{"formula": "amorphous InGaZnO4 of low density (4.75 g/cm³)", "case": "Zn atom (bonded to 4 O; 4.00 Å from the defect) at interstitial H (charge -1; as a hydroxyl; nearest metals Zn at 2.5 Å, Zn at 2.5 Å, Zn at 3.2 Å, Ga at 3.6 Å and In at 3.6 Å)", "xc": "HSE06 on r2SCAN geometries", "remark": "such values missed their lab check; a learned potential made the glass; metals trap two of the electrons, and in HSE06 such forms are almost never as stable as charge +1", "⁶⁷Zn C_Q [MHz]": 25.9}
{"formula": "amorphous indium gallium zinc oxide with an atomic ratio of In:Ga:Zn = 1:1:4", "case": "Zn atom (bonded to 4 O; 3.68 Å from the defect) at an O vacancy holding two H (charge 0; as two H on metals; the missing O was bonded to 1 In and 3 Zn; nearest metals Zn at 1.9 Å, Zn at 2.1 Å, Zn at 2.3 Å, In at 2.6 Å and Zn at 3.1 Å)", "xc": "HSE06 on r2SCAN geometries", "remark": "such values missed their lab check; a learned potential made the glass; the sign means little, as η is near 1", "⁶⁷Zn C_Q [MHz]": -19.7}
{"formula": "amorphous indium gallium zinc oxide with an atomic ratio of In:Ga:Zn = 5:1:6", "case": "Zn atom (bonded to 4 O; 3.29 Å from the defect) at interstitial H (charge +1; as a hydroxyl; nearest metals Zn at 2.5 Å, Zn at 2.6 Å, In at 2.7 Å, In at 3.0 Å and Zn at 3.3 Å)", "xc": "HSE06 on r2SCAN geometries", "remark": "such values missed their lab check; a learned potential made the glass; the sign means little, as η is near 1", "⁶⁷Zn C_Q [MHz]": -27.6}
{"formula": "amorphous indium gallium zinc oxide with an atomic ratio of In:Ga:Zn = 1:1:2", "case": "Zn atom (bonded to 4 O; 3.59 Å from the defect) at an O vacancy holding two H (charge +2; as one H on metal and a hydroxyl; the missing O was bonded to 1 In and 3 Zn; nearest metals Zn at 2.0 Å, Zn at 2.0 Å, In at 2.1 Å, Zn at 2.4 Å and Zn at 3.6 Å)", "xc": "DFT (r2SCAN)", "remark": "such values missed their lab check; a learned potential made the glass", "⁶⁷Zn C_Q [MHz]": -25.4, "ηQ": 0.56}
{"formula": "amorphous indium gallium zinc oxide with an atomic ratio of In:Ga:Zn = 1:3:6", "case": "Zn atom (bonded to 4 O; 3.63 Å from the defect) at interstitial H (charge -1; as H on metal; nearest metals Ga at 1.6 Å, Ga at 2.3 Å, Zn at 2.6 Å, Zn at 3.1 Å and Zn at 3.3 Å)", "xc": "LAK on r2SCAN geometries", "remark": "such values missed their lab check; a learned potential made the glass; usually not the lowest form at this charge", "⁶⁷Zn C_Q [MHz]": -16.9}